When YBiCl6 in P4/mmm is calculated with PBEsol, the enthalpy of mixing ΔH_mix from the Pm3̄m end members BiCl₃ and YCl₃ is 13.7 meV atom⁻¹.